formula & theory & dTS(N-H), breaking bond [angstrom] & imaginary frequency of the transition state (magnitude, rigid slab) [1/cm] & net Bader charge of the adsorbate at the transition state [e] & E_ZPE(TS) − E_ZPE(IS) [eV] \\
\hline
Mo(NH)F₄* → MoNF₄* + H* on the Mo/N-terminated β-Mo₂N(001) surface & rev-vdW-DF2 & 1.43 & 1365 & -1.65 & -0.18 \\